Computed values

Formula, Symmetry, Functional, Result
indium(III) arsenate (InAsO4), "I41/a, No. 88", r²SCAN + SOC, valence spin splitting 0.00 meV; valence spin splitting coefficient α 0.00 eV Å; conduction spin splitting 0.00 meV; conduction spin splitting coefficient α 0.00 eV Å
lead magnesium fluoride PbMgF6, "R-3, No. 148", r²SCAN + SOC, valence spin splitting 0.00 meV; valence spin splitting coefficient α 0.00 eV Å; conduction spin splitting 0.00 meV; conduction spin splitting coefficient α 0.00 eV Å
Bi2ZnTiO6, Cm, r²SCAN + SOC, valence spin splitting 0.00 meV; conduction spin splitting 66 meV; conduction spin splitting coefficient α 0.77 eV Å
Ra3In2O5Cl2, "I4/mmm, No. 139", r²SCAN + SOC, valence spin splitting 0.00 meV; valence spin splitting coefficient α 0.00 eV Å; conduction spin splitting 0.00 meV; conduction spin splitting coefficient α 0.00 eV Å